Calculated properties

4H-SiC [P63mc], interstitial Co, 4H polytype, charge 0, spin 1/2, about Cs symmetry, nucleus: C with 4 Si at 1.82 to 1.99 Å and 1 Co at 1.98 Å, 1.98 Å from the atom with the most spin, mean of 2 alike by PBEsol on HSE06 geometries (remark: this charge is never the stable one) → ¹³C Fermi contact term a 2.79 MHz, ¹³C anisotropic hyperfine parameter b (A∥ = a + 2b) 7.50 MHz, N↑ − N↓ in the atom's Voronoi cell 0.084 electrons
C [Fd-3m], vacancy of C, charge -2, spin 1, about C3v symmetry, nucleus: C with 4 C at 1.53 to 1.55 Å, 2.44 Å from the atom with the most spin, mean of 3 alike by HSE06 → ¹³C Fermi contact term a 14.0 MHz, ¹³C anisotropic hyperfine parameter b (A∥ = a + 2b) 1.77 MHz, N↑ − N↓ in the atom's Voronoi cell 0.027 electrons, PAW-sphere s spin population of the atom 0.004 electrons, net p-electron spin within the atom's projector augmented-wave sphere 0.017 electrons